Simulation summary

SevenNet-l3i5+D3(BJ) (machine-learned potential) predicts that hexagonal KCdCO3H (P-6m2, No. 187) has a C44 of 13.27 GPa, a Voigt-Reuss-Hill Poisson ratio ν_VRH of 0.375, a longitudinal sound velocity v_l (polycrystalline) of 4.523 km/s, a shear sound speed (polycrystalline) of 2.021 km/s and an elastic Debye temperature θ_D of 284.1 K.

MACE-MPA-0 (machine-learned potential) gives tetragonal K2IrBr5 (potassium iridium bromide) (P4/mmm, No. 123) a C44 of 3.26 GPa, a Voigt-Reuss-Hill Poisson ratio ν_VRH of 0.317, a longitudinal sound velocity v_l (polycrystalline) of 2.071 km/s, a shear sound speed (polycrystalline) of 1.071 km/s and an elastic Debye temperature θ_D of 108.8 K.

SevenNet-l3i5 (machine-learned potential) predicts that tetragonal intermetallic RhNi4 (I4/mmm, No. 139) has a C44 of 109.5 GPa, a Voigt-Reuss-Hill Poisson ratio ν_VRH of 0.346, a longitudinal sound velocity v_l (polycrystalline) of 5.596 km/s, a shear sound speed (polycrystalline) of 2.716 km/s and an elastic Debye temperature θ_D of 400.3 K.

PBEsol gives cubic intermetallic VPd7 (Fm-3m, No. 225) a C44 of 105.4 GPa, a largest on-site spin moment of 1.333 μ_B, a Voigt-Reuss-Hill Poisson ratio ν_VRH of 0.339, a longitudinal sound velocity v_l (polycrystalline) of 5.080 km/s, a shear sound speed (polycrystalline) of 2.507 km/s and an elastic Debye temperature θ_D of 344.8 K.

Stillinger-Weber (force field) gives Hg2Zn3Te5 (R3m) a C44 of 14.47 GPa, a Voigt-Reuss-Hill Poisson ratio ν_VRH of 0.338, a longitudinal sound velocity v_l (polycrystalline) of 3.275 km/s, a shear sound speed (polycrystalline) of 1.621 km/s and an elastic Debye temperature θ_D of 173.6 K.

SevenNet-l3i5 (machine-learned potential) predicts that hexagonal MgSc2HfO6 (magnesium scandium hafnium oxide) (P-6m2, No. 187) has a C44 of 61.69 GPa and a Voigt-Reuss-Hill Poisson ratio ν_VRH of 0.419.

PET-OMAD-S (machine-learned potential) predicts that trigonal YGaN2 (yttrium gallium nitride) (P3m1, No. 156) (keeping the InGaN2 lattice) has a C44 of 4.83 GPa and a Voigt-Reuss-Hill Poisson ratio ν_VRH of 0.450.

EAM (force field) predicts that tetragonal intermetallic WCu3Ni4 (I4/mmm, No. 139) has a C44 of 122.0 GPa, a Voigt-Reuss-Hill Poisson ratio ν_VRH of 0.344, a longitudinal sound velocity v_l (polycrystalline) of 4.485 km/s, a shear sound speed (polycrystalline) of 2.188 km/s and an elastic Debye temperature θ_D of 322.7 K.

SevenNet-l3i5 (machine-learned potential) gives trigonal MgCeNi2P2 (magnesium cerium nickel phosphide) (P-3m1, No. 164) a C44 of 52.94 GPa, a Voigt-Reuss-Hill Poisson ratio ν_VRH of 0.343, a longitudinal sound velocity v_l (polycrystalline) of 5.630 km/s, a shear sound speed (polycrystalline) of 2.753 km/s and an elastic Debye temperature θ_D of 369.1 K.

MACE-MPA-0 (machine-learned potential) predicts that tetragonal Li2CuAsS4 (I-42m, No. 121) has a C44 of 20.46 GPa, a Voigt-Reuss-Hill Poisson ratio ν_VRH of 0.303, a longitudinal sound velocity v_l (polycrystalline) of 4.619 km/s, a shear sound speed (polycrystalline) of 2.457 km/s and an elastic Debye temperature θ_D of 301.4 K.

PET-MAD-S 1.6 (machine-learned potential) gives trigonal In3Ga3P2As4 (P3m1, No. 156) a C44 of 28.18 GPa, a Voigt-Reuss-Hill Poisson ratio ν_VRH of 0.268, an empirical Vickers hardness estimate of 5.113 GPa, a longitudinal sound velocity v_l (polycrystalline) of 4.571 km/s, a shear sound speed (polycrystalline) of 2.572 km/s and an elastic Debye temperature θ_D of 292.4 K.

PET-OMat-S (machine-learned potential) gives tetragonal Sc2CS (P-4m2, No. 115) a C44 of 33.56 GPa, a Voigt-Reuss-Hill Poisson ratio ν_VRH of 0.352, a longitudinal sound velocity v_l (polycrystalline) of 6.666 km/s, a shear sound speed (polycrystalline) of 3.187 km/s and an elastic Debye temperature θ_D of 393.7 K.